We ran optB88-vdW//rev-vdW-DF2 on the reaction AlH3(N(CH3)3)* → AlH3* + N(CH3)3* on Al-terminated RuAl(100) precovered with 1.9 dmbd per nm² (1.61 nm² cell, dmbd: 2,3-dimethylbutadiene) (remark: the same calculation in rev-vdW-DF2 missed its lab check on clean surfaces' barriers; only an estimate, as no saddle converged) and found that its forward activation barrier from the adsorbed reactant is 1.08 eV and its TS energy vs. gas-phase reactant is -1.04 eV.
When a 2-atom Co cluster on TiN(111), with a full layer of O in the places of the next N, and H on one O in three (lowest heaped or upright form) is calculated with r2SCAN+rVV10 (remark: an idealized termination), the shortest intracluster Co–Co distance is 2.15 Å, the minimum distance to surface O atoms is 1.98 Å, the net atomic charge summed over the cluster, Bader method is 0.53 e, the net Hirshfeld spin moment of the cluster is 4.6 μB and the adhesion energy relative to the free cluster frozen in its supported geometry (positive = bound) is 2.15 eV.
We ran PBEsol ΔSCF on r2SCAN+rVV10 geometries on a C atom (in C8H12Pt; bonded to 2 H and C, and to Si of the surface) of reacted Pt(MeCp)Me3 (split into C9H15Pt (on N and Si) and H (on N)) on bare β-Si3N4(0001) (coverage 0.67 per nm²) (remark: its lab check passed, but had no case like this; the surface is metastable, as it has a lower form; other products may be lower) and found that its C 1s binding energy (referenced to the vacuum level of the adsorbate-free surface, calibrated to one measured line) is 290.37 eV.
When a C atom (in C4H10Ga; bonded to 3 H and C; 2.0 Å above the adsorbate-free surface's top heavy atom) of the adsorbed product of the step O-H* + GaEt3 → O-GaEt2* + C2H6 on hydroxylated monoclinic HfO2(-111), with 2.3 terminal OH and 2.3 bridging OH per nm² (coverage 0.76 per nm²) is calculated with PBEsol ΔSCF on r2SCAN+rVV10 geometries (remark: its lab check passed, but had no case like this; the product may have lower forms), the C 1s binding energy (referenced to the vacuum level of the adsorbate-free surface, calibrated to one measured line) is 289.51 eV.
We ran r2SCAN on a platinum dopant on a magnesium site in ordered Mg<sub>0.5</sub>Zn<sub>0.5</sub>O (Pmc2<sub>1</sub>) (alloy with an ordered atomic arrangement) (remark: the spin is unsure) and found that its local magnetic moment on the Pt atom in charge state -1, within its PAW sphere is 0.57 μB.
When F on O's site in amorphous In-Ga-Zn oxide (In:Ga:Zn = 1:3:2) (at an O site originally bonded to Ga at 1.84 Å, Zn at 1.88 Å, In at 2.22 Å) is calculated with HSE06 (relaxed in HSE06) (remark: a learned potential made the glass; not checked against measurements; one site in one model), the Fermi level, counted upwards from the conduction band minimum, at which the ion takes two electrons and parts into a neutral O vacancy and a distant ion (charge +1) is 0.22 eV.
When diffusion of interstitial fluorine in Ta<sub>5</sub>N<sub>6</sub> (P6<sub>3</sub>/mcm) (highest-lying saddle configuration for diffusion in 3D, fluorine neighboured by 2 Ta and 4 N, host tantalum dislodged from lattice sites) is calculated with r2SCAN (remark: the real crystal is probably full of vacancies, unlike this ideal one), the smallest ħω of the three localized F modes in a rigid host lattice is 41 meV, the intermediate ħω of the three localized F modes in a rigid host lattice is 52 meV and the energy of the highest of the three local vibrational modes of F in a frozen host lattice is 75 meV.
We ran HSE06 on a threefold-coordinated Ge atom with one dangling bond and three O neighbours, near the interface between GeO<sub>2</sub> and Ge(001) (3.7 Å into the amorphous GeO2 from interface 2, total charge 0, reaction: Ge• + HF → Ge-F + H) (remark: one path at one site in one model; the path isn't fully converged; not checked against measurements) and found that its apparent activation energy relative to the separated neutral dangling bond and gas-phase HF is 1.52 eV.
When an Al atom (bonded to 1 H at 1.69 Å and 4 O at 1.80 to 1.88 Å; bonded to the added H; 1.7 Å into the amorphous Al2O3 from the interface at the Ga face (0001) of Al0.25Ga0.75N) at interstitial H (charge -1; 0.3 Å into the amorphous Al2O3 from the interface at the Ga face (0001) of Al0.25Ga0.75N) in a stack of Al<sub>2</sub>O<sub>3</sub>-covered Al<sub>0.25</sub>Ga<sub>0.75</sub>N(0001) is calculated with HSE06 ΔSCF (remark: atoms' shifts narrowly missed their lab check; one small model of the interface; the glass has partly ordered; the frozen core made Al's shifts 12% off in test molecules), the XPS binding-energy shift of Al 2p from the same atom's defect-free value is -1.03 eV.
We ran PBEsol on r2SCAN geometries on a tin dopant on a titanium site in TiTaN<sub>2</sub> (I4<sub>1</sub>/amd) (alloy with an ordered atomic arrangement) (remark: not checked against measurements) and found that its defect formation energy of dissolved Sn, chemical potentials fixed by bulk Sn and bulk Ti is 6.87 eV.
We ran PBEsol on r2SCAN geometries on the recoil ejection of H2O from the surface of a-SiO<sub>2</sub> with free OH (reconstructed) + 2.8 HCl nm⁻² (outward-normal kick to the whole H<sub>2</sub>O, not covalently bound, O 0.83 Å below the topmost atom, 1.45 nm² surface cell at 0 K) (remark: not checked against measurements; a learned potential made the glass) and found that its ΔE for removal of neutral H<sub>2</sub>O to infinity (all atoms frozen) is 1.07 eV.
When near-interface Sb_Si in SiO<sub>2</sub>/4H-SiC (polar faces) (1.3 Å deep in 4H-SiC from interface 2, SiO<sub>2</sub> on the (000-1) C face, 4-fold C-coordinated site) is calculated with TASK (remark: one site in one model; includes a wider rearrangement of the stack; not converged with the cell's size; the same calculation in HSE06 missed its lab check), the position of the +1/-1 charge transition level relative to the valence-band maximum of 4H-SiC is 1.90 eV.
We ran HSE06 on an aluminum dopant on a titanium site paired with interstitial hydrogen in tetragonal STO (charge +1, spin 1/2, about C1 symmetry, nucleus: H with 1 O at 0.97 Å and 2 Sr at 2.44 to 2.46 Å, part of the defect, 2.55 Å from the atom with the most spin) (remark: some of the distortion may be the host's own) and found that its ¹H principal hyperfine coupling constant (smallest in magnitude) is -1.09 MHz, its ¹H A-tensor principal component of second-largest magnitude is -6.42 MHz and its largest-magnitude principal value of the ¹H hyperfine tensor is 9.97 MHz.
When interstitial H in Ti3SiC2 (P63/mmc) (most stable site, H next to 2 Ti and 3 Si) is calculated with r2SCAN (remark: rough, from a coarse k-mesh), the relaxation volume is 1.4 Å^3.
When the reaction Ru(PhEt)* → Ru(cyclo[C(CH2CH2)CHCHCHCHCH])* + H* on Ru(10-15) precovered with 13.3 O per nm² (1.35 nm² cell, PhEt: ethylbenzene) is calculated with optB88-vdW//rev-vdW-DF2 (remark: the same calculation in rev-vdW-DF2 missed its lab check on clean surfaces' barriers; the surface itself rearranges; the search may have missed a lower arrangement of the layer; it binds differently on the clean surface), the transition-state destabilization relative to the clean surface, both energies referenced to the gas (positive = less stable) is 3.09 eV.
We ran rev-vdW-DF2 on SiH3SiHSiH3 adsorbed on Ni-terminated δ-Ni2Si(100) (axes b < a < c) precovered with 2.9 CH2CHCH2 per nm² (1.05 nm² cell) (remark: this method missed its lab check on clean surfaces; the layer rearranges into a higher form than its reference, and a lower one may exist; an adsorbate has partly split; an adsorbed state may be short-lived) and found that its reaction energy of formation from gaseous SiH<sub>4</sub> and gaseous H<sub>2</sub> is -1.79 eV.
When paired Nb_Mo and C_S substitutionals at adjacent sites in free-standing monolayer 2H-MoS<sub>2</sub> is calculated with HSE06 (remark: a charge is only barely stable), the lowest-energy charge state for a mid-gap Fermi level is -1 e, the q<sub>max</sub> (stable charge states) is 1 e and the most negative stable charge state is -1 e.
When Mg migration by the vacancy mechanism in Ni2Al3 (P-3m1) (starting from Mg on Ni's site and a vacancy of Ni, whose lowest pair has Mg moved to Al's site) is calculated with r2SCAN, the transition-state magnesium magnetic moment is 0 μB, the relaxation volume ΔV<sub>rel</sub> at the transition state is 15.8 Å^3, the nearest magnesium-aluminum distance at the transition state is 2.70 Å and the nearest magnesium-nickel distance at the transition state is 2.70 Å.
We ran ωB97M-V/SMD//B3LYP-D4 on the transition state in the aqueous cleavage of the Ge-H bond of Ge(GeH3)3-H (a cluster model of germanium) by HF with H3O⁺ (3 further explicit waters, etchant at 1 mol/L, its parts already together, direct path with no adduct; at this point: Ge-F forms, Ge-H breaks and 3 H transfers) and found that its bond order (Wiberg) of the Ge–H linkage to the departing fragment is 0.36, its charge of the central Ge in Knizia's intrinsic atomic orbital scheme is 0.23 e, its IAO charge q(H) of the leaving atom is -0.09 e and its bond order (Wiberg) of the nascent Ge–F bond is 0.15.
We ran RPBE//r2SCAN+rVV10 on the reaction Fe* + 2 HCl(g) + 2 CO(g) → FeCl2(CO)2(g) + H2(g) at the added Fe atom (originally bonded to 4 Fe) on adatom on Fe(110) (surface unit cell of 1.44 nm²) (remark: not checked against measurements) and found that its total reaction energy per atom removed is -1.58 eV.
When the product complex of the gas-phase ligand exchange VOCl3 + Al(N(CH3)2)3 → VO(N(CH3)2)Cl2 + Al(N(CH3)2)2Cl (singlet spin state) is calculated with r2SCAN-D4//ωB97X-D3(BJ) (remark: not checked against measurements), the ΔH(298 K) relative to separated reactants is -214.0 kJ/mol.
We ran r2SCAN+rVV10 on the etch step (*Si)(*SiH)2Si• + HF(g) → (*Si)(*SiH)2SiF + H(g) (the dangling bond taking F from HF) on Si(110), with one H on each top Si atom (1.25 nm² cell) and found that its outward surface dipole change per cell from before to after the step, with any gas-phase product removed is -0.09 e Å.
When a C atom (bonded to 3 H and C; C-C 1.52 Å) of intact adsorbed SiH3(NiPr2) on clean (10-10)-oriented GaN surface (surface concentration Γ = 1.01 nm⁻²) is calculated with r2SCAN on r2SCAN+rVV10 geometries (remark: at best metastable, as a reacted form is lower), the Bader charge on C in the ground state is -0.04 e, the QTAIM charge of C in the presence of the core hole, including the hole's charge is -1.12 e and the adsorbate Bader electron gain in the core-hole state (overstates charge transfer) is 0.13.
When the reaction Si-O + CH3OH → Si-OCH3 + H-O of one molecule with one Si-O bond in Si<sub>32</sub>P<sub>4</sub>O<sub>74</sub> supercell representing PSG with Si/P = 8 (attack at the Si of one SiO4 unit, 1.62 Å bond taken as typical, leaving O shared by 2 Si with a bridging angle of 131°) is calculated with rev-vdW-DF2 on r2SCAN+rVV10 geometries (remark: barely checked against measurements; the glass is a bond-switching model; probably about 0.2 eV too low, to judge by coupled cluster on molecules), the energy of the activated complex relative to the free gas and the bare glass is 1.87 eV and the barrier to reaction from the molecule's energetically most favourable state beside the bond is 2.02 eV.